Computed values

Zr₂Ni₂GaBi (No. 122), holes / HSE06 + spin-orbit coupling / peak τ-scaled power factor σS²/τ at room temperature: 17 ×10¹⁰ W/(m K² s) / peak τ-scaled power factor σS²/τ at 600 K: 38 ×10¹⁰ W/(m K² s) / peak τ-scaled power factor σS²/τ at 900 K: 53 ×10¹⁰ W/(m K² s)
MoO3 (Pc), electrons / HSE06 + spin-orbit coupling / peak τ-scaled power factor σS²/τ at room temperature: 20 ×10¹⁰ W/(m K² s) / peak τ-scaled power factor σS²/τ at 600 K: 42 ×10¹⁰ W/(m K² s) / peak τ-scaled power factor σS²/τ at 900 K: 53 ×10¹⁰ W/(m K² s)
CuP₃O₈ (No. 12), holes / HSE06 + spin-orbit coupling (remark: The holes are so heavy that they may hop rather than move in bands, which the calculation assumes) / peak τ-scaled power factor σS²/τ at room temperature: 6.5 ×10¹⁰ W/(m K² s) / peak τ-scaled power factor σS²/τ at 600 K: 4.9 ×10¹⁰ W/(m K² s) / peak τ-scaled power factor σS²/τ at 900 K: 3.7 ×10¹⁰ W/(m K² s)
caesium telluride (Cs₂Te) (No. 62), electrons / HSE06 + spin-orbit coupling / peak τ-scaled power factor σS²/τ at room temperature: 2.1 ×10¹⁰ W/(m K² s) / peak τ-scaled power factor σS²/τ at 600 K: 6.4 ×10¹⁰ W/(m K² s) / peak τ-scaled power factor σS²/τ at 900 K: 12 ×10¹⁰ W/(m K² s)